Crystal & Space group & System & Theory & Result \\
\hline
Nb2W2MoS10 & - & As-for-S substitution (AsS) (site 4 of 5) in a sheet, 1 in every 20 substituted & GFN1-xTB (tight binding) & calculated HOMO-LUMO energy gap ΔE_HL 0.000 eV \\
monoclinic ordered Hf0.5Ti0.5O2 (001) & #13 & d_slab = 7.7 Å & revPBE & E_vac − E_CBM 3.72 eV \\